- Sc4Te3Se (space group Cmmm), +2.4% uniaxial strain along [100]: DFT-PBEsol calculated electronic band gap 0.00 eV